r²SCAN gives A-type O3Sc2 a calculated minimum direct band gap of 4.464 eV. Experimentally, O3Sc2 (Ia-3) has a band gap of 5.7 eV.